We ran DFT (r2SCAN) on Y2Co2Ga (Immm) and found that its frequency of the lowest Γ-point optical mode (negative values denote imaginary frequencies) is 120.0 cm-1.

We ran DFT-PBEsol on CuGeTi (P-62m, #189) and found that its frequency of the lowest Γ-point optical mode (negative values denote imaginary frequencies) is 120.1 cm-1.

We ran DFT (r2SCAN) on Sn5Ge2Si3 (Imm2) (-2.4% biaxial strain in the (100) plane, other dimensions held) and found that its frequency of the lowest Γ-point optical mode (negative values denote imaginary frequencies) is 26.67 cm-1.

When AlPt3 (Pm-3m, #221) (-1.5% uniaxial strain along [111]) is calculated with MEAM (force field), the frequency of the lowest Γ-point optical mode (negative values denote imaginary frequencies) is 128.4 cm-1.

When GaRh7 (Fm-3m, #225) (+0.8% uniaxial strain along [001]) is calculated with DFT (r2SCAN), the frequency of the lowest Γ-point optical mode (negative values denote imaginary frequencies) is 110.9 cm-1.

We ran hybrid DFT (HSE06) on Al2BGa3N6 (P3m1, #156) and found that its frequency of the lowest Γ-point optical mode (negative values denote imaginary frequencies) is 86.57 cm-1.

When Al4As4GaP (Imm2, #44) (at 6 GPa) is calculated with DFT (r2SCAN), the frequency of the lowest Γ-point optical mode (negative values denote imaginary frequencies) is 76.64 cm-1.

When MgSTe4Zn4 (I-4, #82) is calculated with MACE-MPA-0 (machine-learned potential), the frequency of the lowest Γ-point optical mode (negative values denote imaginary frequencies) is 59.15 cm-1.

When Al2INaS3 (Cm, #8) (-2.25% biaxial strain in the (001) plane, other dimensions held) is calculated with DFT-PBEsol, the frequency of the lowest Γ-point optical mode (negative values denote imaginary frequencies) is 36.82 cm-1, the direction-averaged optical dielectric constant is 4.194 and the directionally averaged long-wavelength refractive index is 2.048.

We ran DFT-PBEsol on TaCrN (P4/nmm) (on the lattice of ZrCrN) and found that its frequency of the lowest Γ-point optical mode (negative values denote imaginary frequencies) is 95.36 cm-1.

When HfPt4 (I4/m, #87) is calculated with SevenNet-l3i5 (machine-learned potential), the frequency of the lowest Γ-point optical mode (negative values denote imaginary frequencies) is 90.85 cm-1.

We ran DFT-PBEsol on GaKSe2 (C2/c, #15) (+0.8% biaxial strain in the (001) plane) and found that its frequency of the lowest Γ-point optical mode (negative values denote imaginary frequencies) is 25.66 cm-1, its direction-averaged optical dielectric constant is 4.785 and its directionally averaged long-wavelength refractive index is 2.187.

We ran DFT-PBEsol on CuInSb (P4/nmm, #129) and found that its frequency of the lowest Γ-point optical mode (negative values denote imaginary frequencies) is 58.82 cm-1, its phonon-limited in-plane resistivity ρab at room temperature is 8.889 μΩ-cm, its phonon-induced electrical resistivity in the c direction at room temperature is 11.66 μΩ-cm, its λ is 0.422 and its electron mean free path (EMFP) at room temperature is 11.77 nm.

When AuHf2Mn (P4/mmm, #123) (on the lattice of Hf2MoAu) is calculated with PET-OMat-S (machine-learned potential), the frequency of the lowest Γ-point optical mode (negative values denote imaginary frequencies) is 70.91 cm-1.

We ran DFT-PBEsol on In2Te5 (I4/m, #87) (-4.5% biaxial strain in the (001) plane) and found that its frequency of the lowest Γ-point optical mode (negative values denote imaginary frequencies) is 33.77 cm-1.

When HfTe2 (R-3m, #166) is calculated with optB88-vdW, the frequency of the lowest Γ-point optical mode (negative values denote imaginary frequencies) is 18.12 cm-1.